Compound; Symmetry; Functional; Remark; Result
LiGaF₄ (lithium gallium fluoride); Cmmm, orthorhombic; GGA-PBEsol; -; "hole mass (harmonic mean over directions) 3.151 m_e; shear modulus (Hill average) 34.69 GPa; Young's modulus (Hill average) 87.07 GPa; Poisson's ratio (Hill average) 0.255; longitudinal speed of sound in a polycrystal 5.148 km/s"
Ba₂TiMnO₆ (barium titanium manganese oxide); Fm3̄m, cubic; r2SCAN meta-GGA; "not the ground state; doubtful"; hole mass (harmonic mean over directions) 1.167 m_e
Ba₄AsSe₂F; P2/m, monoclinic; DFT-LDA; -; hole mass (harmonic mean over directions) 0.344 m_e
Pb3CdSTe3; R3m; MS2; -; hole mass (harmonic mean over directions) 0.307 m_e
CuAgZnTiS₄; I4̄, tetragonal; rSCAN; -; hole mass (harmonic mean over directions) 1.893 m_e
Cd₃Zn₃SeTe₅; P3m1, trigonal; GLLB-SC; -; hole mass (harmonic mean over directions) 0.247 m_e
NaK₂F₃ (sodium potassium fluoride); I4/mmm, tetragonal; TM; doubtful; hole mass (harmonic mean over directions) 3.720 m_e
Al5PSb4; Imm2; MS-PBEl; -; hole mass (harmonic mean over directions) 0.313 m_e
Al3GaS2Se4; Cm; PBEsol+D3(BJ); -; hole mass (harmonic mean over directions) 0.483 m_e
RbLaSnBr6; P312; vdW-DF2; doubtful; hole mass (harmonic mean over directions) 3.643 m_e
Ba₂Ag₂SeTeH₂; P4mm, tetragonal; r2SCAN meta-GGA; -; hole mass (harmonic mean over directions) 0.713 m_e
ordered Mg₀.₅Cd₀.₂₅Zn₀.₂₅Te₀.₇₅Se₀.₂₅; Pmm2, orthorhombic; vdW-DF3-opt1; -; "hole mass (harmonic mean over directions) 0.567 m_e; energy of mixing from Mg2CdZnTe4 and Mg2CdZnSe4 in the Pmm2 structure 15.11 meV/atom"